DFT results

HfZrTiS6 (hafnium zirconium titanium sulfide) (P312, #149) | HSE06+D3(BJ) (remark: without LO-TO splitting) | highest-frequency Γ mode without LO–TO splitting: 362 1/cm
Ga4In2PSb5 (P3m1), +1.2% biaxial strain in the (11-20) plane | r2SCAN (remark: without LO-TO splitting) | highest-frequency Γ mode without LO–TO splitting: 335 1/cm
Mg-Y-Cu-Ni compound Mg3Y6Cu2Ni (Cmmm, #65), biaxial ε_∥ = -0.5%, (010) plane | PET-OMat-S (machine-learned potential) (remark: without LO-TO splitting) | highest-frequency Γ mode without LO–TO splitting: 232 1/cm
Fe-Co compound FeCo5 (P-62m, #189) | MEAM (force field) (remark: without LO-TO splitting) | highest-frequency Γ mode without LO–TO splitting: 288 1/cm
Ti-Fe compound Ti4Fe (I4/m, #87), at 6 gigapascals | HSE06 (remark: without LO-TO splitting) | highest-frequency Γ mode without LO–TO splitting: 323 1/cm
YPdAs (yttrium palladium arsenide) (F-43m, #216) | r2SCAN (remark: without LO-TO splitting) | highest-frequency Γ mode without LO–TO splitting: 186 1/cm
BaPbSe2 (barium lead selenide) (P6_3/mmc, #194) | r2SCAN (remark: without LO-TO splitting) | highest-frequency Γ mode without LO–TO splitting: 170 1/cm
K2CdSnS4 (potassium cadmium tin sulfide) (C2, #5) | HSE06 (remark: without LO-TO splitting) | highest-frequency Γ mode without LO–TO splitting: 357 1/cm
Au2ZnSiS2Se2 (C2, #5) | HSE06 (remark: without LO-TO splitting) | highest-frequency Γ mode without LO–TO splitting: 468 1/cm
ordered In0.8Al0.2P (I-4m2, #119) | r2SCAN (remark: without LO-TO splitting) | highest-frequency Γ mode without LO–TO splitting: 414 1/cm
Ba-Zn-Al compound Ba2Zn2Al (Immm, #71) | HSE06 (remark: without LO-TO splitting) | highest-frequency Γ mode without LO–TO splitting: 283 1/cm
VAs4 (C2/c) | PET-OMat-S (machine-learned potential) (remark: without LO-TO splitting) | highest-frequency Γ mode without LO–TO splitting: 279 1/cm